DFT results

Co2SnPb3 intermetallic in Fmm2, orthorhombic by DFT-r2SCAN (remark: doubtful: the cell and its end members may not have kept one structure) => energy of mixing from CoSn2 and CoPb2 in the I4/mcm structure 18.92 meV/atom